{"compound": "hexagonal La2O3", "space_group": "P-3m1", "system": "La-site Y paired with an O vacancy defect (YLa–VO), charge -1, spin 1/2, on the O site with 6 La at a mean 2.73 Å, about C1 symmetry, nucleus: La with 7 O at 2.37 to 2.91 Å, 3.73 Å from the atom with the most spin", "method": "DD-PBE0 on HSE06 geometries", "remark": "this charge is never the stable one; the defect's images may have set the spin's place; the isotropic part lacks core polarization", "isotropic hyperfine constant a_iso of ¹³⁹La [MHz]": -7.77, "b(¹³⁹La) (A∥ = a_iso + 2b) [MHz]": 4.24}